First-principles data

* reaction AsS(g) → As(g) + S(g): CCSD(T)//ωB97X-D3(BJ) (remark: not checked against measurements) bond dissociation energy at 0 K 3.82 eV
* TaBr_ads + H_ads -> Ta_ads + HBr_ads on Al<sub>3</sub>Ta(110) (Al-terminated): rev-vdW-DF2 (remark: this method puts whole depositions too far uphill) reaction energy (each species adsorbed separately) 2.07 eV
* gas-phase EI fragmentation pathway WOS + e⁻ → WS + O⁺ + 2e⁻: ωB97M-V//ωB97X-D3(BJ) (remark: not checked against measurements; a ground state's spin is unsure; spin-contaminated) thermochemical threshold energy at 0 K 20.63 eV
* w-AlN:Sc with Sc at 41.7% of cation sites, single-domain (0001) epitaxial film, +2% biaxial strain, alloy modeled by one Al<sub>28</sub>Sc<sub>20</sub>N<sub>48</sub> SQS: r2SCAN meta-GGA (remark: not checked against measurements; functionals disagree widely) piezoelectric constant d33,f of a clamped film (along its normal) 28.79 pm/V
* Si<sub>3</sub>N<sub>4</sub> (P6<sub>3</sub>/m), β-Si<sub>3</sub>N<sub>4</sub>-type phase, tensile loading in the [10-11] direction, all other stresses zero: r2SCAN meta-GGA volume change (at 15% tensile strain) 7.1 %, volume change (at 17.5% tensile strain) 8.5 %, volume change (at 20% tensile strain) 9.9 %, volume change (at 22.5% tensile strain) 11.5 %, volume change (at 24% tensile strain) 12.8 %, volume change (at 25% tensile strain) 13.6 %
* 4H-SiC, complex of a H interstitial and a Cl substitutional on C, 4H polytype, charge +1, spin 1/2, on the quasi-cubic site of C, about C1 symmetry, nucleus: H with 1 Si at 1.47 Å, part of the defect, 5.31 Å from the atom with the most spin: PBEsol on HSE06 geometries isotropic ¹H hyperfine coupling a 7.06 MHz, axial ¹H hyperfine coupling b (A∥ = a + 2b) 0.29 MHz, net spin on the atom (in its Voronoi cell) 0.003 electrons
* an O vacancy with added N near the interface of amorphous Al2O3 on amorphous InGaZn4O7, 6.4 Å into the amorphous InGaZn4O7 from interface 1: HSE06 hybrid DFT (remark: one site in one model) net spin moment (charge state 0) 1 μB, length of the N atom's shortest bond, to Ga (charge state 0) 1.984 Å, intrinsic atomic orbital (IAO) charge of the N atom (charge state 0) -0.82 e, largest Hirshfeld spin of one atom, on N (charge state 0) 0.68 μB
* the reaction Ni(iPr-amd)2* → Ni(iPr-amd)* + iPr-amd* on Si-terminated NiSi2(111), iPr-amd: N,N'-diisopropylacetamidinate: harmonic transition-state theory on optB88-vdW//rev-vdW-DF2 (remark: the same calculation in rev-vdW-DF2 missed its lab check on barriers; the path may rise further; only an estimate, as no saddle converged) log10 of the forward rate constant in s⁻¹ (200 °C) -4.9, log10 of the forward rate constant in s⁻¹ (300 °C) -1.7, log10 of the forward rate constant in s⁻¹ (400 °C) 0.5, log10 of the backward rate constant in s⁻¹ (300 °C, per site at unit coverages) -16.9, log10 of the reaction probability per collision from the gas (300 °C) 0.0
* O interstitial in an O-enriched TaN(001)/a-Al<sub>2</sub>O<sub>3</sub>/TaN(001) stack (+4.8 O/nm²), d = 1.7 Å from the electrode's outermost plane, interface 1, 8.0×10¹³ cm^-2: DFT (PBEsol) (remark: one site in one model; not checked against measurements) formation energy at the electrode's Fermi level (against O2 molecules) -2.69 eV
* low-density amorphous structure of InGaZnO<sub>4</sub> at 5.53 grams per cubic centimetre, In atom (bonded to 6 O at 2.12 to 2.29 Å), pristine, quenched model 1: r2SCAN meta-GGA (remark: such values missed their lab check, which had only other elements; a learned potential made the glass) quadrupole coupling C_Q of ¹¹⁵In 196 MHz, field-gradient asymmetry η 0.67
* loss of one F atom from adsorbed SiHF<sub>2</sub> to the surface, forming SiHF* and F*, on Si-terminated NbSi<sub>2</sub>(10-12): harmonic transition-state theory on RPBE//rev-vdW-DF2 (remark: the surface itself rearranges) log10 of the backward rate constant in s⁻¹ (300 °C, per site at unit coverages) 8.9
* bixbyite In2O3 (Ia-3), interstitial N, charge +2, C1 symmetry, local vibrational mode: the highest of 3: PBEsol at r2SCAN's lattice (remark: its lab check passed, but had no case like this) harmonic wavenumber 1120 cm-1
* Si (Fd-3m), nitrogen impurity on a silicon site at a pure-edge Lomer dislocation, Burgers vector 1/2⟨110⟩, line along ⟨110⟩, glide plane (001), core structure: 5/7 ring, one defect per 15.4 Å of line: r2SCAN meta-GGA (remark: this method missed its lab check; the crystal between the cell's cores is strongly sheared) binding energy to the dislocation (positive if they attract, Fermi level 0.21 eV above the valence band) 2.42 eV, binding energy to the dislocation (positive if they attract, Fermi level 0.54 eV above the valence band) 2.09 eV
* aqueous cleavage of the Si-Ge bond of Si(OSiH3)2(GeH3)-GeH3 (a cluster model of SiGe under its native oxide) by water, adduct-free direct route in pure H₂O, 3 explicit waters in addition to the reactants: ωB97M-V/C-PCM//B3LYP-D4 (remark: this method missed its lab check; the change with temperature is unreliable; ωB97M-V's barriers for Ge and SiGe are far above those from measured etch rates) log10 of the Eyring rate per bond in s⁻¹ (80 °C, in pure water) -0.5, log10 of the Eyring rate per bond in s⁻¹ (160 °C, in pure water) 0.5
* gas-phase dissociation AgCp → Ag + Cp: B2GP-PLYP-D3(BJ)//ωB97X-D3(BJ) (remark: not checked against measurements) bond dissociation energy at 0 K 1.62 eV
* gas-phase reaction MoO2Br2 + Si(CH3)(OSiH3)3 → MoO(OSi(OSiH3)3)(CH3)Br2, second reactant: a molecular model of a methyl; surface modeled: a low-k organosilicate: ωB97M-V//ωB97X-D3(BJ) (ωB97X-V for some structures) (remark: not checked against measurements; another of the model's groups binds in the highest saddle, which may lie too low) activation enthalpy at 298 K (from separated reactants, singlet path) 129.8 kJ/mol